{"compound": "RbIF2", "space_group": "P63/mmc", "method": "PET-MAD-S 1.6 (machine-learned potential)", "elastic constant C11 [GPa]": 27.77, "elastic constant C12 [GPa]": 11.13, "elastic constant C13 [GPa]": 12.61, "elastic constant C33 [GPa]": 24.97, "elastic constant C44 [GPa]": -3.36}
{"compound": "cubic Ag2 Sb1 Sn1", "space_group": "Fm-3m", "method": "MACE-MPA-0 (machine-learned potential)", "elastic constant C11 [GPa]": 54.47, "elastic constant C12 [GPa]": 50.87, "elastic constant C13 [GPa]": 47.43, "elastic constant C33 [GPa]": 58.02, "elastic constant C44 [GPa]": -1.58}
{"compound": "tetragonal Ga3 Ir4 Si1", "space_group": "P4/mmm", "method": "PET-OMat-S (machine-learned potential)", "elastic constant C11 [GPa]": 396.8, "elastic constant C12 [GPa]": 87.07, "elastic constant C13 [GPa]": 165.4, "elastic constant C33 [GPa]": 276.2, "elastic constant C44 [GPa]": -62.38}
{"compound": "tetragonal Ca1 N2 Pb1", "space_group": "I-42d", "method": "PBEsol", "remark": "doubtful: the cell is unstable against strain in DFT", "elastic constant C11 [GPa]": 187.2, "elastic constant C12 [GPa]": 66.79, "elastic constant C13 [GPa]": 73.15, "elastic constant C33 [GPa]": 51.67, "elastic constant C44 [GPa]": 45.95}
{"compound": "tetragonal Li1 Na2 P1 Se4", "space_group": "I-4", "method": "PBEsol", "remark": "doubtful: the cell is unstable against strain in DFT", "elastic constant C11 [GPa]": 44.95, "elastic constant C12 [GPa]": 17.78, "elastic constant C13 [GPa]": 18.74, "elastic constant C33 [GPa]": 27.61, "elastic constant C44 [GPa]": 11.59}
{"compound": "trigonal Ga5 In1 N5 Sb1", "space_group": "P3m1", "method": "PET-OMat-S (machine-learned potential)", "remark": "doubtful: the cell is unstable against strain in DFT", "elastic constant C11 [GPa]": 184.9, "elastic constant C12 [GPa]": 61.95, "elastic constant C13 [GPa]": 1.80, "elastic constant C33 [GPa]": 24.28, "elastic constant C44 [GPa]": -0.90}
{"compound": "tetragonal Ni2 Pd1 Zn3", "space_group": "P4/mmm", "method": "PBEsol", "remark": "doubtful: the cell is unstable against strain in DFT", "elastic constant C11 [GPa]": 165.0, "elastic constant C12 [GPa]": 189.2, "elastic constant C13 [GPa]": 151.3, "elastic constant C33 [GPa]": 217.4, "elastic constant C44 [GPa]": 104.9}
{"compound": "tetragonal Cs1 Ge1 Hg1 Rb1 Se4", "space_group": "I-4", "method": "PET-OMAD-S (machine-learned potential)", "remark": "doubtful: the cell is unstable against strain in DFT", "elastic constant C11 [GPa]": 38.97, "elastic constant C12 [GPa]": 26.75, "elastic constant C13 [GPa]": 14.50, "elastic constant C33 [GPa]": 20.81, "elastic constant C44 [GPa]": 6.46}
{"compound": "AgBSe2", "space_group": "I-42d", "method": "PBEsol", "remark": "doubtful: the cell is unstable against strain in DFT", "elastic constant C11 [GPa]": 125.7, "elastic constant C12 [GPa]": 75.40, "elastic constant C13 [GPa]": 71.83, "elastic constant C33 [GPa]": 90.27, "elastic constant C44 [GPa]": -21.76}
{"compound": "cubic Al2 Nb1 Ti1", "space_group": "Fm-3m", "method": "PBEsol", "remark": "doubtful: the cell is unstable against strain in DFT", "elastic constant C11 [GPa]": 30.27, "elastic constant C12 [GPa]": 186.9, "elastic constant C44 [GPa]": 51.70}
{"compound": "tetragonal Ca2 Si1 Te4", "space_group": "I-42m", "method": "PET-MAD-S 1.6 (machine-learned potential)", "remark": "doubtful: the cell is unstable against strain in DFT", "elastic constant C11 [GPa]": 27.33, "elastic constant C12 [GPa]": 11.11, "elastic constant C13 [GPa]": 10.18, "elastic constant C33 [GPa]": 12.22, "elastic constant C44 [GPa]": -0.01}
{"compound": "cubic In1 La7", "space_group": "Fm-3m", "method": "PET-MAD-S 1.6 (machine-learned potential)", "elastic constant C11 [GPa]": 23.89, "elastic constant C12 [GPa]": 30.62, "elastic constant C44 [GPa]": 14.03}
{"compound": "tetragonal F4 Li1 Y1", "space_group": "P4/mmm", "method": "PBEsol", "remark": "doubtful: the cell is unstable against strain in DFT", "elastic constant C11 [GPa]": 169.2, "elastic constant C12 [GPa]": 75.71, "elastic constant C13 [GPa]": 21.35, "elastic constant C33 [GPa]": 144.4, "elastic constant C44 [GPa]": -52.40}
{"compound": "tetragonal Li1 Ta1 Ti2", "space_group": "P4/mmm", "method": "PBEsol", "remark": "doubtful: the cell is unstable against strain in DFT", "elastic constant C11 [GPa]": 44.08, "elastic constant C12 [GPa]": 83.60, "elastic constant C13 [GPa]": 45.98, "elastic constant C33 [GPa]": 41.42, "elastic constant C44 [GPa]": 39.37}
{"compound": "tetragonal Pd1 Pt1 Ti1", "space_group": "P4/nmm", "method": "PBEsol", "remark": "doubtful: the cell is unstable against strain in DFT", "elastic constant C11 [GPa]": 201.7, "elastic constant C12 [GPa]": 238.0, "elastic constant C13 [GPa]": 164.7, "elastic constant C33 [GPa]": 276.5, "elastic constant C44 [GPa]": 80.06}
{"compound": "Ga3Al2N4Sb", "space_group": "R3m", "method": "PET-OMAD-S (machine-learned potential)", "elastic constant C11 [GPa]": 240.7, "elastic constant C12 [GPa]": 101.6, "elastic constant C13 [GPa]": 29.93, "elastic constant C33 [GPa]": 142.7, "elastic constant C44 [GPa]": -33.67}
{"compound": "Cs4BeAs2", "space_group": "R-3m", "method": "MACE-MPA-0 (machine-learned potential)", "elastic constant C11 [GPa]": 17.93, "elastic constant C12 [GPa]": 10.95, "elastic constant C13 [GPa]": 6.66, "elastic constant C33 [GPa]": 30.73, "elastic constant C44 [GPa]": 1.02}
{"compound": "rhombohedral Fe1 Lu1 O3", "space_group": "R-3c", "method": "PBEsol", "remark": "doubtful: the cell is unstable against strain in DFT", "elastic constant C11 [GPa]": 1.76, "elastic constant C12 [GPa]": 210.8, "elastic constant C13 [GPa]": -33.58, "elastic constant C33 [GPa]": 76.36, "elastic constant C44 [GPa]": 59.69}
{"compound": "tetragonal Ag1 Ca1 Sn3", "space_group": "I4mm", "method": "PET-OMat-S (machine-learned potential)", "elastic constant C11 [GPa]": 37.95, "elastic constant C12 [GPa]": 58.51, "elastic constant C13 [GPa]": 40.11, "elastic constant C33 [GPa]": 58.28, "elastic constant C44 [GPa]": 0.39}
{"compound": "tetragonal Cl2 Xe1", "space_group": "I4/mmm", "method": "rVV10", "elastic constant C11 [GPa]": 6.96, "elastic constant C12 [GPa]": 9.27, "elastic constant C13 [GPa]": -1.69, "elastic constant C33 [GPa]": 38.48, "elastic constant C44 [GPa]": 0.19}
{"compound": "Pt2CuAl2", "space_group": "P3m1", "method": "EAM (force field)", "elastic constant C11 [GPa]": 117.9, "elastic constant C12 [GPa]": 127.8, "elastic constant C13 [GPa]": 84.84, "elastic constant C33 [GPa]": 160.2, "elastic constant C44 [GPa]": 14.04}
{"compound": "tetragonal Ag4 La1 Si2", "space_group": "I4/mmm", "method": "PET-OMat-S (machine-learned potential)", "elastic constant C11 [GPa]": 41.92, "elastic constant C12 [GPa]": 119.7, "elastic constant C13 [GPa]": 54.59, "elastic constant C33 [GPa]": 135.9, "elastic constant C44 [GPa]": -3.79}
{"compound": "tetragonal Ge2 Ni1 Ta1", "space_group": "P4/mmm", "method": "HSE06", "remark": "doubtful: the cell is unstable against strain in DFT", "elastic constant C11 [GPa]": 79.40, "elastic constant C12 [GPa]": 270.3, "elastic constant C13 [GPa]": 158.3, "elastic constant C33 [GPa]": 206.8, "elastic constant C44 [GPa]": 15.34}
{"compound": "tetragonal K1 Mg1 Na1 Te2", "space_group": "I-4m2", "method": "PET-OMat-S (machine-learned potential)", "elastic constant C11 [GPa]": 37.22, "elastic constant C12 [GPa]": 8.09, "elastic constant C13 [GPa]": 6.07, "elastic constant C33 [GPa]": 30.04, "elastic constant C44 [GPa]": -1.35}
{"compound": "tetragonal Pd1 Ta2", "space_group": "I4/mmm", "method": "PET-OMat-S (machine-learned potential)", "remark": "doubtful: the cell is unstable against strain in DFT", "elastic constant C11 [GPa]": 282.4, "elastic constant C12 [GPa]": 120.3, "elastic constant C13 [GPa]": 153.3, "elastic constant C33 [GPa]": 269.1, "elastic constant C44 [GPa]": 52.35}
{"compound": "tetragonal Ge4 Hf1 V4 W2 Zr1", "space_group": "I4mm", "method": "PET-OMat-S (machine-learned potential)", "elastic constant C11 [GPa]": 346.7, "elastic constant C12 [GPa]": 39.13, "elastic constant C13 [GPa]": 120.3, "elastic constant C33 [GPa]": 307.5, "elastic constant C44 [GPa]": 73.90}
{"compound": "tetragonal Al2 F4 V1", "space_group": "I4/mmm", "method": "PBEsol", "elastic constant C11 [GPa]": 151.5, "elastic constant C12 [GPa]": 44.50, "elastic constant C13 [GPa]": 18.07, "elastic constant C33 [GPa]": 141.3, "elastic constant C44 [GPa]": 18.20, "largest spin moment on one atom [μB]": 1.790}
{"compound": "Na2CaSiSe4", "space_group": "I-42m", "method": "MACE-MPA-0 (machine-learned potential)", "elastic constant C11 [GPa]": 42.79, "elastic constant C12 [GPa]": 11.92, "elastic constant C13 [GPa]": 17.83, "elastic constant C33 [GPa]": 75.74, "elastic constant C44 [GPa]": -5.18}
{"compound": "rhombohedral Nb3 O6 W1", "space_group": "R3", "method": "PBEsol", "remark": "doubtful: the cell is unstable against strain in DFT", "elastic constant C11 [GPa]": 260.9, "elastic constant C12 [GPa]": 270.2, "elastic constant C13 [GPa]": 207.6, "elastic constant C33 [GPa]": 480.6, "elastic constant C44 [GPa]": 82.74}
{"compound": "tetragonal K1 Na3 O2", "space_group": "P-4m2", "method": "PBEsol", "elastic constant C11 [GPa]": 67.48, "elastic constant C12 [GPa]": 41.60, "elastic constant C13 [GPa]": 17.05, "elastic constant C33 [GPa]": 92.46, "elastic constant C44 [GPa]": -3.33}
{"compound": "tetragonal Ag2 P2 Sr1", "space_group": "I4/mmm", "method": "PBEsol", "remark": "doubtful: the cell is unstable against strain in DFT", "elastic constant C11 [GPa]": 138.0, "elastic constant C12 [GPa]": 33.79, "elastic constant C13 [GPa]": 67.21, "elastic constant C33 [GPa]": 114.2, "elastic constant C44 [GPa]": -43.89}
{"compound": "trigonal La4 O9 Sc2", "space_group": "P3m1", "method": "PET-OMAD-S (machine-learned potential)", "remark": "doubtful: it relaxed to a cell whose proportions differ from the given one's by over 8%", "elastic constant C11 [GPa]": 134.6, "elastic constant C12 [GPa]": 137.9, "elastic constant C13 [GPa]": 100.4, "elastic constant C33 [GPa]": 141.1, "elastic constant C44 [GPa]": 38.60}